First-principles data

1. Th2Al2Se [R-3m]: r2SCAN+rVV10 unscreened plasma energy of free electrons 3.57 eV, least unscreened plasma energy over polarisations 2.99 eV, lowest plasmon 14.16 eV, plasmonic quality −ε1/ε2 at 633 nm 0.17, sunlight absorbed by an opaque piece 45 %, daylight through a 10 nm film 34 %